Q: What does binary-encounter-Bethe (BEB) theory on G0W0 levels//ωB97X-D3(BJ) give for gaseous SnMeCl2 (name: dichloro(methyl)tin) (remark: not checked against measurements)?
A: The total electron-impact ionization cross section at 70 eV is 14.3 Å², the total electron-impact ionization cross section at 100 eV is 13.4 Å², the total electron-impact ionization cross section at 200 eV is 10.1 Å², the total electron-impact ionization cross section at 500 eV is 5.69 Å² and the total electron-impact ionization cross section at 1000 eV is 3.39 Å².

Task: estimate the PBE0-D3(BJ)/SMD//B3LYP-D4 result for the cleavage of the Al–O bond by aqueous Cl⁻ in the Al(OH)2(H2O)-OAl(OH)2(H2O) cluster model of Al2O3 (pathway with the entering group first bound to the metal, at 1 M etchant with 3 more explicit waters) (remark: this method missed its lab check; includes the metal's uptake of water; the metal may hold too few waters; forms with a further bridge, which can be much lower, were left out).
Answer: Gibbs energy of the intermediate relative to the separated reactants (with the bond whole and a new group other than water on the metal, 25 °C) 1.0 kJ/mol and Gibbs energy of the product complex relative to the separated reactants (25 °C) 9.8 kJ/mol

Task: estimate the r²SCAN+rVV10 result for an isolated Na adatom on siloxane-terminated α-quartz SiO2(0001) (remark: this method missed its lab check on metal adatoms).
Answer: adsorption energy from the free atom (negative if bound) -0.182 eV

Task: estimate the HSE06 on r²SCAN+rVV10 geometries result for the noncentrosymmetric orthorhombic Pca2₁ polymorph of Hf0.5Zr0.5O2 (epitaxial constraint: polar phase (011), biaxial strain 0%, orientation of lowest energy for this phase, 1 SQS, Hf16Zr16O64) (remark: not checked against measurements).
Answer: highest filled level relative to the polar Pca21 film's (aligned at the anions) 0.00 eV and lowest empty level relative to the polar Pca21 film's (aligned at the anions) 0.00 eV

Task: estimate the PBEsol on r²SCAN+rVV10 geometries result for a shorted parallel-plate capacitor made of (0001)-oriented WZ Al0.67Sc0.33N and (111)-oriented, titanium-terminated TiN electrodes (8 cation planes thick, ordered alloy with zigzag chains of the rarer cation, rock-salt TiN strained to fit the film, abrupt single-domain model, with 1 N removed and 1 O added for each outermost cation at its top interface, polarized away from the top interface) (remark: the same calculation in HSE06 missed its lab check; the electrode is strained by up to 5.6%).
Answer: electron barrier (interface that the polarization points away from) 0.83 eV, electron barrier (interface that the polarization points toward) 1.49 eV, hole barrier (interface that the polarization points away from) 2.08 eV and hole barrier (interface that the polarization points toward) 1.43 eV

Task: estimate the DD-PBE0 on HSE06 geometries result for Ti on Hf's site next to Y on Hf's site in monoclinic HfO2 in P21/c (charge 0, spin 1/2, about C1 symmetry, nucleus: O with 3 Hf at 2.04 to 2.15 Å, 2.69 Å from the atom with the most spin) (remark: a lower, rearranged state exists).
Answer: isotropic ¹⁷O hyperfine coupling a -4.48 MHz, axial ¹⁷O hyperfine coupling b (A∥ = a + 2b) -5.90 MHz, quadrupole coupling eQVzz/h of ¹⁷O -0.56 MHz and net spin on the atom (in its Voronoi cell) 0.033 electrons

Q: What does HISS + transition-state theory with r²SCAN prefactors give for N2 as a molecular interstitial in an amorphous InGaZnO4 model obtained by cooling at 3 K ps⁻¹ (averaged over void-adjacent sites) (remark: a learned potential made the glass; not checked against measurements; a lower hop is often missed; one hop doesn't show how mobile it is)?
A: The log10 of the lowest-barrier hop's rate per second (charge 0, N2 moves to another place, at 100 °C) is -10.9, the log10 of the lowest-barrier hop's rate per second (charge 0, N2 moves to another place, at 250 °C) is -4.1 and the log10 of the lowest-barrier hop's rate per second (charge 0, N2 moves to another place, at 400 °C) is -0.3.

Q: What does harmonic transition-state theory on rev-vdW-DF2 give for the reaction Al(dmap)(CH3)* → Al(dmap)* + CH3* on Al/Cu-terminated η2-CuAl(001) (axes b < c < a) (dmap: 1-dimethylamino-2-propoxide) (remark: this method missed its lab check on barriers; the barrier may be too low, as DFT didn't follow the whole path)?
A: The log10 of the forward rate constant in s⁻¹ (200 °C) is 4.2, the log10 of the forward rate constant in s⁻¹ (300 °C) is 5.8, the log10 of the forward rate constant in s⁻¹ (400 °C) is 6.8 and the log10 of the backward rate constant in s⁻¹ (300 °C, per site at unit coverages) is 4.7.

Task: estimate the DFT-r2SCAN result for manganese segregated at the Rh(111)∥TiN(001) coincidence interface (one solute atom per 1.00 nm², with TiN strained 2.4% and -0.8% to fit a 16:11 surface-cell match at 4.3° rotation) (remark: this method missed its lab check; an idealized interface, with no sites tried inside the TiN; the host has moments that may be an artifact).
Answer: Rice-Wang change in the work of separation per solute atom (negative if embrittling) (solute on the TiN fracture surface) 2.87 eV and change in the work of separation per area (solute on the TiN fracture surface) 0.46 J/m²

Task: estimate the r²SCAN-D4/SMD//B3LYP-D4 result for the aqueous cleavage of the In-O bond of In(OH)2(H2O)-OSi(OH)3 (a cluster model of a silicate of In) by HF2⁻ (3 further explicit waters, etchant at 1 mol/L, an alternative to the lowest path found, a path on which the metal first binds the new group) (remark: this method missed its lab check; the metal has fewer neighbors than in many solids, so may react far more easily than its film; the metal may hold too few waters; ωB97M-V's barriers on metals are below measured ones; forms with a further bridge, which can be much lower, were left out).
Answer: Gibbs energy barrier at 25 °C (largest rise from the reactants or any minimum reached first) 33.1 kJ/mol

Task: estimate the harmonic transition-state theory on RPBE//rev-vdW-DF2 result for the reaction O3* → O2* + O* on Rh(211) precovered with 2.8 CH2CHCH2 per nm² (1.07 nm² cell) (remark: an adsorbed state may be short-lived; it may split as it lands; the layer rearranges into a higher form than its reference, and a lower one may exist; no saddle, as the path falls straight to the products).
Answer: log10 of the forward rate constant in s⁻¹ (200 °C) 12.2, log10 of the forward rate constant in s⁻¹ (300 °C) 12.3 and log10 of the forward rate constant in s⁻¹ (400 °C) 12.4

Q: What does r²SCAN on r²SCAN+rVV10 geometries give for the reaction Ge-S + H2S → Ge-SH + H-S of one molecule with one Ge-S bond in amorphous GeS2 (at one 2.22 Å bond picked as typical, with the attacked Ge bonded to 4 S, and the leaving S to 2 Ge at an angle of 106° to the bond) (remark: the same calculation in r2SCAN+rVV10 missed its lab check on reaction energies; a learned potential made the glass)?
A: The reaction energy (from the free gas and the empty glass, negative if favourable) is 0.48 eV.

Task: estimate the RPBE on rescaled r²SCAN geometries result for a free-standing 1.13 nm thick (110) film of CoSi2 in Fm-3m (6 atomic layers, with 5 N atoms/nm² adsorbed in an ordered layer on the top face, 300 K, current along [001]) (remark: not checked against measurements).
Answer: ballistic conductance per width (Fermi level shifted by -0.2 eV) 5.83 G₀/nm, ballistic conductance per width (Fermi level shifted by -0.1 eV) 5.55 G₀/nm, ballistic conductance per width (Fermi level shifted by +0.1 eV) 7.76 G₀/nm and ballistic conductance per width (Fermi level shifted by +0.2 eV) 7.03 G₀/nm

Q: What does PBEsol on rescaled r²SCAN geometries (VASP) give for nitrogen interstitial at a coherent twin boundary (CTB) lying on (111) in cubic Au in Fm-3m (remark: not checked against measurements)?
A: The segregation energy (on the lowest site in the fault, negative if bound) is -0.083 eV.

Q: What does r²SCAN+rVV10 give for a Si atom (in a molecule with no bond to the surface; bonded to O and 3 C) of intact adsorbed SiMe3(OEt) on Si(100)-2×1 surface saturated with H–Si–Si–OH dimers, all oriented the same way within a row (surface concentration Γ = 0.85 nm⁻²) (remark: the surface is metastable, as it has a lower form)?
A: The bond length Si-O is 1.69 Å, the shortest bond length Si-C is 1.85 Å, the longest bond length Si-C is 1.86 Å and the height above the adsorbate-free surface's top heavy atom is 2.8 Å.

Task: estimate the LAK on r²SCAN geometries result for a Zn atom (bonded to 4 O; 3.79 Å from the defect) at interstitial H (charge -1; as a hydroxyl; nearest metals Zn at 2.0 Å, Zn at 2.3 Å, Zn at 2.5 Å, Zn at 2.5 Å and Zn at 2.8 Å) in amorphous In-Zn oxide (In:Zn = 1:5) (remark: such values missed their lab check; a learned potential made the glass; it may ionize in a larger cell; metals trap two of the electrons, and in HSE06 such forms are almost never as stable as charge +1).
Answer: quadrupole coupling C_Q of ⁶⁷Zn 24.5 MHz

Q: What does DFT-r2SCAN give for the H_i defect in CdTe (cadmium telluride) (total magnetic moment 1 μB for q = 0 and 0 μB for q = -1) (remark: one charge is never the lowest (negative U); this method missed its lab check)?
A: The transition level above valence band (0/-1) is 0.55 eV and the transition level below conduction band (0/-1) is 0.62 eV.

Task: estimate the r²SCAN on HSE06 geometries result for the V_O-Nb_Zr complex in m-ZrO2 (charge 0, spin 1/2, on the O site with 4 Zr at a mean 2.21 Å, about C1 symmetry, nucleus: O with 1 Nb at 2.04 Å and 2 Zr at 2.07 to 2.14 Å, 2.04 Å from the atom with the most spin).
Answer: net spin on the atom (in its Voronoi cell) 0.046 electrons

Q: What does TASK on r²SCAN+rVV10 geometries give for Fe-doped 2H-WS2 (P63/mmc) with 4.17% of W sites substituted (7.7×10²⁰ cm⁻³) (bulk layered crystal, neutral dopants (q = 0) in a periodic array, cell vectors fixed at the undoped r2SCAN+rVV10 lattice, site symmetry -6m2, no spin-orbit interaction) (remark: not checked against measurements; another form is close in energy, and other methods may prefer it; the valence band edge is ill-defined)?
A: The shift on doping of the lowest level into which the valence band edge splits (majority spin) is -0.240 eV, the spectral weight of the lowest level into which the valence band edge splits (majority spin) is 62 %, the shift on doping of the second-lowest level into which the valence band edge splits (majority spin) is 0.629 eV and the spectral weight of the second-lowest level into which the valence band edge splits (majority spin) is 33 %.

Task: estimate the harmonic transition-state theory on r²SCAN+rVV10//rev-vdW-DF2 result for dissociation of adsorbed SiH3N(CH3)2 into adsorbed SiH2N(CH3)2 and adsorbed H on Ni-terminated δ-Ni2Si(100), axes ordered b < a < c, at a N(CH3)2 precoverage of 3.8 nm⁻² (in-plane cell area 1.05 nm²) (remark: the same calculation in rev-vdW-DF2 missed its lab check on clean surfaces' barriers; the surface itself rearranges; the layer rearranges into a higher form than its reference, and a lower one may exist; may be too fast, as any rise to the separated fragments isn't counted).
Answer: log10 of the forward rate constant in s⁻¹ (200 °C) 11.9, log10 of the forward rate constant in s⁻¹ (300 °C) 12.2, log10 of the forward rate constant in s⁻¹ (400 °C) 12.3 and log10 of the reaction probability per collision from the gas (300 °C, if the layer doesn't block it) 0.0

Task: estimate the LAK on r²SCAN geometries result for an In atom (bonded to 6 O at 2.12 to 2.36 Å) (the lower in coupling of 2 such) in amorphous In-Ga mixed oxide with a molar In-to-Ga ratio of 2:1 (defect-free, melt-quenched sample 3) (remark: such values missed their lab check, which had only other elements; a learned potential made the glass; the sign means little, as η is near 1).
Answer: quadrupole coupling C_Q of ¹¹⁵In -178 MHz

Task: estimate the HSE06+D3(BJ) result for interstitial H near the interface of amorphous SiO2 on monolayer MoS2 (0.4 Å into the monolayer MoS2 from interface 1, bonded to 1 O at charge +1, bonded to 1 H at charge -1) (remark: one site in one model; includes a wider rearrangement of the stack; the defect moves or rebonds away from this site; its depth differs with its charge; this method missed its lab check).
Answer: transition level above valence band of monolayer MoS2 (+1/-1) 1.66 eV, transition level below conduction band of monolayer MoS2 (+1/-1) 0.46 eV, transition level above valence band of amorphous SiO2 (+1/-1) 4.36 eV and transition level below conduction band of amorphous SiO2 (+1/-1) 3.11 eV

Task: estimate the HSE06 ΔSCF on r²SCAN+rVV10 geometries result for an O atom (bonded to Mo, and to In of the surface; one of 2 alike) of intact adsorbed MoO2Cl2 on clean (110) surface of InP (surface concentration Γ = 0.68 nm⁻²) (remark: not checked against measurements; less sure, as electrons probably drifted into a level that the hole pulls down).
Answer: core-level O 1s binding-energy shift (relative to O bonded to Mo in gaseous MoO2Cl2) -2.64 eV

Q: What does TASK on r²SCAN geometries give for magnesium-doped AlAs (F-43m) with a dopant concentration of 6.8×10²⁰ atoms/cm³ (3.12% of the aluminum replaced) (regularly spaced neutral dopants, constrained to the pristine r2SCAN cell, no SO coupling) (remark: not checked against measurements)?
A: The number of free holes per dopant is 1.